Calculated properties

We ran LDA on GeSi7 [Cm] (+1.6% biaxial strain in the (010) plane, other dimensions held) (remark: doubtful) and found that its conduction-band effective mass is 0.27 m0.